Ba2Cd4P2SbAs (I4mm, no. 107) / LAK / reciprocal of the direction-averaged inverse hole effective mass: 0.357 m_0